DFT results

Within HSE06 hybrid DFT, Br1 Cl1 F2 K2 (space group No. 42) is found to have an average volume per atom of 24.0 Å^3/atom. Within HSE06 hybrid DFT, the scheelite-type LiScF4 (001) surface (slab thickness = 7.5 Å) is found to have a theoretical band gap of 8.50 eV. La2 P1 Te1 (space group No. 59) was studied in DFT (PBEsol), where its theoretical band gap equals 0.00 eV. the Cl6 Na1 Rb2 Rh1 (10-10) surface (space group No. 164) (slab thickness = 12.0 Å) was studied in mBEEF, where its theoretical band gap equals 2.55 eV. Within PET-MAD-S 1.6 (machine-learned potential), As1 H4 K4 P3 (space group No. 1) is found to have a bulk elastic modulus of 12 GPa. A (001) surface slab of Ca8 Mg2 Rh1 (roughly 13 angstroms thick, using the ordered phase's crystallographic axes) was studied in TASK, where its work function Φ equals 2.68 eV. Within DFT (PBEsol), the Sn(Si) defect in Al2 Si2 Sr3 (space group No. 71) (with 25% tin) is found to have a DOS near EF (about ±0.4 eV) of 0.368 states/eV per atom. the cotunnite-type MnF2 (001) surface (space group No. 62) (slab thickness = 10.3 Å) was studied in N12 (remark: not the ground state; doubtful: the cells may differ in a second way, such as a distortion that only some of them made, so their differences needn't come from the stated change), where its E_vac − E_VBM equals 5.66 eV. A neutral O interstitial in Ra2ScPtO6 (space group Fm-3m) (40-atom cell) was studied in r2SCAN meta-GGA, where its DOS near EF (about ±0.4 eV) equals 0.456 states/eV per atom. Within DFT (PBEsol), a (110) surface slab of Nb1 Ta1 V1 W1 (approximately 11 Å thick, with Mo on the outermost Nb sites) is found to have a mean nearest-neighbour distance of 2.644 angstrom, a vertical height h between the lowest and highest atoms of 8.907 angstrom and a substituent–host NN distance in the slab of 2.540 angstrom. A neutral Zn-on-Mg antisite (site 2 of 2) in Mg2Cd2Zn3O7 (space group R3m) (42-atom cell, from the pure elements) was studied in HSE06 hybrid DFT (remark: doubtful: it includes the strain energy of another functional's geometry), where its defect formation energy equals 2.29 eV. Within optPBE-vdW, the neutral Al(i) defect in Al1 Br1 I2 (space group No. 8) (36-atom simulation cell, with respect to the elemental phases) (remark: doubtful: it includes the strain energy of another functional's geometry) is found to have a defect formation energy of 2.33 eV. Hf2CoNi3Si4 (space group P-4m2) was studied in PET-OMat-S (machine-learned potential), where its enthalpy of formation equals -0.75 eV/atom. Within HSE06 hybrid DFT, the Mg2 Pd3 Sn2 (11-20) surface (space group No. 160) (slab thickness = 6.7 Å) is found to have a theoretical band gap of 0.00 eV. the Ni1 Sc6 Zn5 (010) surface (space group No. 65) (slab thickness = 6.9 Å) was studied in DFT-LDA, where its work function Φ equals 3.43 eV. Within DFT-LDA, the S(O) defect in Cr1 O2 Sn1 (space group No. 166) (1/14 substitution) (remark: doubtful: it includes the strain energy of another functional's geometry) is found to have a substitution energy of 3.23 eV. The neutral V(Zn) defect (9-fold site) in Ni2 Sn2 Zn3 (space group No. 194) (42-atom simulation cell, with respect to the elemental phases) was studied in r2SCAN meta-GGA, where its defect formation energy equals 1.09 eV. Within PET-OMAD-S (machine-learned potential), the Nb1 Si1 Zr1 (010) surface (space group No. 62) (slab thickness = 7.2 Å) is found to have a γ_surf of 2.43 J m-2. Within r2SCAN meta-GGA, Ba2TiNbO6 (space group Fm-3m) is found to have a DOS near EF (about ±0.4 eV) of 0.228 states/eV per atom. Within DFT (PBEsol), Mo8 Ti1 (space group No. 139) is found to have a frequency of the lowest Γ-point optical mode (negative values denote imaginary frequencies) of 149.3 cm-1. Within HISS, a (110) surface slab of Mg1 Mn1 Pt1 Rh1 (approximately 9 Å thick, with Li on the outermost Mg sites) is found to have a total magnetic moment per atom of 1.39 μB per atom. Within HSE06 hybrid DFT, the Sr(La) defect in Fe1 La2 O6 Zn1 (space group No. 148) (1/8 substitution) (remark: doubtful: the cells may differ in a second way, such as a distortion that only some of them made, so their differences needn't come from the stated change) is found to have a DOS near EF (about ±0.4 eV) of 0.004 states/eV per atom. A sheet of Nb2Mo2O11 (space group R-3m) (2 layers) was studied in HSE06+D3, where its CBM depth below vacuum equals 6.17 eV. Within r2SCAN meta-GGA, Sb substituting for Ge in Pd3PtGe2 (space group C2/c) (1 in 8) is found to have a DOS near EF (about ±0.4 eV) of 0.269 states/eV per atom.